First-principles data

Calculations on the (100) facet of YCoC2 (#38) with RPBE yield a RPBE molecular adsorption energy of N2 of -0.65 eV.
With GGA-PBE, we obtain for fcc lanthanum(III) hydride a magnetic moment of 0.00 Bohr magnetons per atom.
Calculations on Ba2P7I (#11) with an optimally tuned hybrid (PBE-based) yield a tuned amount of Fock exchange in the short range of 22.8 % and a second central moment of the Wannier function used in the tuning procedure of 3.84 Å².
With r²SCAN, we obtain for NaTaF6 (R-3) a hole self-trapping energy of 2.16 eV and a separation between the STH level and the top of the valence band of 4.95 eV.
Calculations on Sc2RuIn (#123) with r2SCAN+rVV10 yield a formation energy per atom of -0.66 eV/atom.
With r²SCAN, we obtain for NpBi2 (#65) a magnetic moment of 0.00 Bohr magnetons per atom.
Calculations on GaAs doped to 10^18.85 cm⁻³ with beryllium and grown at 900 °C with the anion chemical potential a fraction 0.78 of the way from the anion-poor to the anion-rich limit with VASP (PBEsol) yield a log₁₀ of the hole density in cm⁻³ of 18.85, an acceptor ionisation energy of 0.0202 eV and a dopant supersaturation of -1.01 eV.
Calculations on KTa(BO3)2 (#148) with r²SCAN yield an atomic volume of 12.5 Å3/atom.
Calculations on HO–Si–CH2–Si–H dimers at −1% strain with Quantum ESPRESSO (PBE, equivalent core) yield a left-atom Si 2p BE shift of 1.15 eV and a shift in 2p binding energy of the Si atom on the right of 0.70 eV.
Calculations on wurtzite beryllium telluride with r2SCAN+rVV10 yield a D_calc of 5.06 g/cm^3 and a cohesive energy Ec of 3.65 eV/atom. In experiments on BeTe (F-43m), the density is 5.09 g/cm³ and the cohesive energy is 661 kJ/mol (heats of formation).
With rev-vdW-DF2, we obtain for Rb2HfI6 (#147) an atomic volume of 41.4 Å3/atom.
With r2SCAN+rVV10, we obtain for K4CaI6 (R-3c) a formation energy per atom of -1.73 eV/atom.